Simulation summary

WC-type TaAs by r²SCAN -> compression modulus 185 GPa
Ti$_5$CuSn$_2$ in I4/mcm by GGA-PBEsol -> compression modulus 122 GPa